Simulation summary

tetragonal Cu7Ag in I4/mmm / r2SCAN / hyperbolic bandwidth: 0.00 eV
monoclinic GeNbSe4 in P2_1 / r2SCAN+rVV10 / effective mass of electrons: 0.56 mₑ
trigonal BiAuSe in P3m1 / r2SCAN+rVV10 / EFG Vzz (Au): -2.21 ×10²¹ V/m² / EFG asymmetry (Au): 0.00
hexagonal Tl5Mn3Cl12 in P-62m / r2SCAN / mean-field estimate of the ordering temperature: 78 K / paramagnetic Curie–Weiss temperature: 78 K / magnon band width: 13 meV / magnon stiffness: 58 meV Å² / exchange stiffness A: 0.62 pJ/m
tetragonal TiFeIr2 in P4/mmm / r2SCAN / EFG Vzz (Ir): 16.7 ×10²¹ V/m² / EFG asymmetry (Ir): 0.47 / absolute value of the nuclear quadrupole coupling constant of iridium: 329 MHz / maximum iridium nuclear quadrupole resonance (NQR) frequency: 170 MHz
tetragonal NbPdAuZn in P4mm / r2SCAN / EFG Vzz (Au): -1.34 ×10²¹ V/m² / EFG asymmetry (Au): 0.00 / absolute value of the nuclear quadrupole coupling constant of gold: 17.8 MHz / maximum gold nuclear quadrupole resonance (NQR) frequency: 8.89 MHz
La2YPd4Ge3 in P-4m2 / r2SCAN / 44 component of the elastic stiffness tensor in Voigt notation: 12.3 GPa
monoclinic scandium(III) telluride (Sc2Te3) in P2_1/m / r2SCAN+SOC (remark: The undoped crystal's own electrons and holes change the coefficient by 10 μV/K or more up to 10¹⁸ per cm³ at 300 K, up to 10¹⁹ at 600 K and up to 10²⁰ at 900 K, and the second set's often at heavier doping and lower temperature too. Those values hang on the gap, and on giving electrons and holes the same relaxation time. r2SCAN usually makes a gap too narrow. HSE06 gives these bands a gap of 0.56 eV) / intrinsic thermopower along the most conductive direction at 600 K: -1 μV/K / zero-doping Seebeck coefficient at 300 K in the second most conductive principal direction: -3 μV/K / zero-doping Seebeck coefficient at 600 K in the second most conductive principal direction: 7 μV/K
hexagonal La3CoWO6S3 in P6_3/m, niobium replacing tungsten, in the growth that favours it most / r2SCAN with HSE06 band edges (remark: further charges may be stable) / formation energy E_f of the defect with charge -1 for a Fermi level at the top of the valence band: 0.82 eV
monoclinic Li4PtIrO6 in C2 / r2SCAN / magnitude of the Ir spin magnetic moment with spin-orbit coupling: 0.17 Bohr magnetons
hexagonal close-packed yttrium / vdW-DF2 / elastic modulus C12: 25.7 GPa [expt.: C12 28.5 GPa (hcp, single crystal, 350 K)]
monoclinic Fe2Pd3Pt2 in C2/m / r2SCAN+SOC / magnetocrystalline anisotropy K: 1.44 MJ/m³ / magnetocrystalline anisotropy (MCA): 0.46 meV per magnetic atom / anisotropy field Ba: 3.8 T / κ (magnetic hardness): 1.40 / upper bound on (BH)_max: 185 kJ/m³
tetragonal Sc2Pt9Au in P4/mmm / r2SCAN / absolute value of the nuclear quadrupole coupling constant of gold: 44.8 MHz / maximum gold nuclear quadrupole resonance (NQR) frequency: 22.4 MHz
orthorhombic LuAP (LuAlO3) in Pnma, hole carriers / HSE06+SOC / (S²σ/τ)_max at T = 300 K: 9.5 ×10¹⁰ W/(m K² s) / (S²σ/τ)_max at T = 600 K: 22 ×10¹⁰ W/(m K² s) / (S²σ/τ)_max at T = 900 K: 27 ×10¹⁰ W/(m K² s)
CaCu5-type GdCo5 / r2SCAN / ΔE_hull: 0.0 meV/atom / electronic DOS g(EF): 0.86 per eV per atom / bare Sommerfeld coefficient: 12.18 mJ/(mol K²)
monoclinic NiPtZn in C2/m / r2SCAN / EFG Vzz (Pt): 12.4 ×10²¹ V/m² / EFG asymmetry (Pt): 0.10
tetragonal ordered BeTe0.6Se0.4 in I-4m2 / r2SCAN / r.m.s. amplitude of thermal vibration of Be along the c-axis at T = 298 K: 0.097 Å / root-mean-square displacement of beryllium perpendicular to the c axis at 298 K: 0.098 Å / r.m.s. amplitude of thermal vibration of Te along the c-axis at T = 298 K: 0.082 Å / root-mean-square displacement of tellurium perpendicular to the c axis at 298 K: 0.081 Å / r.m.s. amplitude of thermal vibration of Se along the c-axis at T = 298 K: 0.081 Å / root-mean-square displacement of selenium perpendicular to the c axis at 298 K: 0.079 Å
ScPt2Au in P4/mmm, 197Au Mössbauer spectrum / r2SCAN / gold quadrupole splitting Δ: -0.96 mm/s / EFG Vzz (Au): -9.08 ×10²¹ V/m² / EFG asymmetry (Au): 0.00
tetragonal La6AuZn in I4/mmm / r2SCAN / EFG asymmetry (Zn): 0.00
amorphous Ti0.8Si0.2O1.71N0.19 on GaN / r2SCAN (remark: a learned potential made the glass) / insulator mass density ρ: 2.938 g/cm³ / optical permittivity of the dielectric: 4.017
P4/nmm BiOF(001) on P21/m Zn3Mo2O9(001) / r2SCAN+rVV10 with HSE06 band edges (remark: this method missed its lab check) / conduction-band edge of BiOF above that of Zn3Mo2O9: -0.97 eV
trigonal Rb3KAu6S5 in P31m, gold-197 Mössbauer spectra / r2SCAN+rVV10 / gold quadrupole splitting Δ: -5.65 mm/s / EFG Vzz (Au): -53.2 ×10²¹ V/m² / EFG asymmetry (Au): 0.11
tetragonal Cu2InBSe4 in I-4, tin replacing indium / DD-RSH-CAM / (0/+) level relative to the valence band maximum: 1.45 eV / (0/+) level's depth below the conduction band minimum: 0.67 eV / (−/0) level relative to the valence band maximum: 1.71 eV / (−/0) level's depth below the conduction band minimum: 0.41 eV
monoclinic Ba3CaSb2O9 in C2/c, hole carriers / r2SCAN+SOC (remark: The holes are so heavy that they may hop rather than move in bands, which the calculation assumes) / (S²σ/τ)_max at T = 900 K: 16 ×10¹⁰ W/(m K² s)
tetragonal Ca2IrGe2 in P4/mbm / r2SCAN / EFG Vzz (Ir): 30.5 ×10²¹ V/m² / EFG asymmetry (Ir): 0.00
monoclinic Ca2La3N4 in C2/m / HSE06 / calculated bandgap energy: 0.52 eV
SrCuAu2 in R-3m, 197Au Mössbauer spectrum / r2SCAN / gold quadrupole splitting Δ: 2.14 mm/s / EFG Vzz (Au): 20.1 ×10²¹ V/m² / EFG asymmetry (Au): 0.00
gamma-CuI in F-43m, on the r2SCAN+rVV10 structure / r2SCAN+rVV10 with independent particles and G0W0's gap, where absorption reaches 1 per μm / calculated optical gap E_opt: 2.99 eV [expt.: band gap 2.95 eV (298 K)]
monoclinic MgH2Se2O8 in P2_1/c, at 300 K / r2SCAN / κ-weighted median phonon speed: 2.1 km/s / κ-weighted median phonon relaxation time: 6.1 ps
Sr3Pt2Au in Cmmm / r2SCAN / EFG Vzz (Pt): 2.26 ×10²¹ V/m² / EFG asymmetry (Pt): 0.60 / EFG Vzz (Au): 1.99 ×10²¹ V/m² / EFG asymmetry (Au): 0.50 / absolute value of the nuclear quadrupole coupling constant of gold: 26.3 MHz / maximum gold nuclear quadrupole resonance (NQR) frequency: 13.7 MHz
monoclinic Ba8AgGa2 in C2/m / r2SCAN / spin polarisation at the Fermi level: -4 %
ScZrFeNi in P4mm / r2SCAN / magnetic ordering (Curie) temperature: 501 K / mean-field estimate of the ordering temperature: 634 K / paramagnetic Curie–Weiss temperature: 634 K / magnon band width: 670 meV